DFT results

We ran HSE06 on interstitial H in MgO [Fm-3m] (in its lowest form at each charge) (remark: not checked against measurements) and found that its V_rel (q = -1, E_F = VBM) is 11.3 Å³, its charge-state -1 relaxation volume, Fermi level pinned to the conduction band edge is 1.0 Å³, its biaxial strain coefficient of the formation energy ((001) plane, tensile strain positive) in charge state -1, Fermi energy at the valence-band maximum is -161 meV/% and its strain sensitivity of the charged-state formation energy at the VBM, q = -1, uniaxial tensile stress along [110], signed per unit tensile strain is -77 meV/%.